DFT results

r2SCAN+D4 run on zirconium trichloride (ZrCl3) in P63/mcm (remark: in its own antiferromagnetic order) finished: net magnetic moment μ = 0.00 μB per atom
DFT (r2SCAN) run on CaIrCuSi2 in I-4m2, 193Ir Mössbauer spectrum finished: Ir quadrupole splitting = -2.06 mm/s, V_zz(Ir) = -13.4 ×10²¹ V/m², EFG asymmetry parameter η at the Ir site = 0.00
r2SCAN with spin–orbit coupling run on MnTa2Se5 in Cmcm finished: MCA constant = 0.015 MJ/m³, magnetocrystalline energy = 0.017 meV per magnetic atom
DFT (r2SCAN) run on Ca3Au2Zn4 in C2/m, 197Au Mössbauer spectrum finished: Au quadrupole splitting = 2.72 mm/s, V_zz(Au) = 25.7 ×10²¹ V/m², EFG asymmetry parameter η at the Au site = 0.04
r2SCAN+rVV10 run on Y8AuGe3Te4 in R-3m, 197Au Mössbauer spectrum finished: Au quadrupole splitting = -1.21 mm/s, V_zz(Au) = -11.4 ×10²¹ V/m², EFG asymmetry parameter η at the Au site = 0.00
r2SCAN+rVV10 run on amorphous Sb8Se92 finished: mean coordination = 2.080, formation energy per atom (E_form) = 0.033 eV/atom
DFT (r2SCAN) run on FeAu2 in I4/mmm finished: V_zz(Au) = 3.10 ×10²¹ V/m², EFG asymmetry parameter η at the Au site = 0.00, absolute value of the nuclear quadrupole coupling constant of gold = 41.0 MHz, highest nuclear quadrupole resonance frequency of gold = 20.5 MHz
r2SCAN with spin–orbit coupling run on Hf5MnCo6 in Immm finished: orbital contribution to the Mn magnetic moment with spins oriented along the c axis = 0.011 μB, μ_orb of Mn (spins ∥ b) = 0.007 μB
r2SCAN with HSE06 band edges run on La3SbO3 in C2/m, Zr replacing La (Zr(La)), site 4i at 0.13 0 0.9, in the growth that favours it most (remark: further charges may be stable) finished: defect formation energy ΔH_D,q (q = +1, E_F = E_V) = 0.53 eV
DFT (r2SCAN) run on PaU2S6 in Immm finished: Pa 6d electron count per atom (filled states) = 2.5, Pa 5f electron count per atom (filled states) = 1.7, mean energy of the filled protactinium 5f states measured from the Fermi level = -2.51 eV, U 6d electron count per atom (filled states) = 2.1, U 5f electron count per atom (filled states) = 3.0, mean energy of the filled uranium 5f states measured from the Fermi level = -0.76 eV
DFT (r2SCAN) run on NbRu2Au in P4/mmm finished: EFG asymmetry parameter η at the Ru site = 0.39
DFT (r2SCAN) run on VNi6Pt in P-6m2 finished: bandwidth of the spin-wave dispersion = 227 meV, magnon stiffness constant D = 1160 meV Å², micromagnetic exchange constant = 3.3 pJ/m
HSE06 with spin–orbit coupling run on γ-indium(III) selenide in P61, holes finished: maximum S²σ/τ at 300 K for abs(S) ≥ 100 μV/K = 5.1 ×10¹⁰ W/(m K² s)
DFT (r2SCAN) run on Cu3AuAl2 in C2/m finished: V_zz(Au) = -5.48 ×10²¹ V/m², EFG asymmetry parameter η at the Au site = 0.37, absolute value of the nuclear quadrupole coupling constant of gold = 72.5 MHz, highest nuclear quadrupole resonance frequency of gold = 37.1 MHz
r2SCAN with HSE06 band edges run on tin(II) oxide carbodiimide (Sn2O(CN2)) in Pccn, F replacing O (F(O)) finished: transition level (+1/-1) below E_c = 0.18 eV
r2SCAN with spin–orbit coupling run on Mn2Ni9Ga in P4/mmm finished: orbital contribution to the Mn magnetic moment with spins oriented along the c axis = 0.013 μB, μ_orb of Mn (spins ∥ a) = 0.013 μB
r2SCAN with spin–orbit coupling run on ZrCo2Cu in P4/mmm finished: MCA constant = -0.37 MJ/m³, magnetocrystalline energy = -0.060 meV per magnetic atom
DFT (r2SCAN) run on TaPdPt in Ama2 finished: V_zz(Pt) = -17.5 ×10²¹ V/m², EFG asymmetry parameter η at the Pt site = 0.01
r2SCAN shifted to the HSE06 gap run on Na2PuAlH8 in P2/m finished: coefficient of direct absorption for 589 nm light = 13 per μm
r2SCAN with spin–orbit coupling run on FeNiGaAl in F-43m finished: orbital contribution to the Fe magnetic moment with spins oriented along the c axis = 0.034 μB, μ_orb of Fe (spins ∥ a) = 0.037 μB
r2SCAN+rVV10 run on K2AgIrBr6 in R-3, 193Ir Mössbauer spectrum finished: Ir quadrupole splitting = -0.34 mm/s, V_zz(Ir) = -2.19 ×10²¹ V/m², EFG asymmetry parameter η at the Ir site = 0.00
r2SCAN+rVV10 run on As–Te–Se glass (15 at.% As, 24 at.% Te and 61 at.% Se) finished: formation energy per atom (E_form) = 0.043 eV/atom
r2SCAN with HSE06 band edges run on chalcopyrite zinc silicon arsenide, native Si interstitial (Si(i)) finished: double acceptor level (-1/-2) below E_c = 0.08 eV
r2SCAN with spin–orbit coupling run on NiAuSe4 in P2/m finished: orbital moment of Ni with magnetisation in the [1 0 −0.64] direction = 0.050 μB, orbital moment of Au with magnetisation in the [1 0 −0.64] direction = 0.007 μB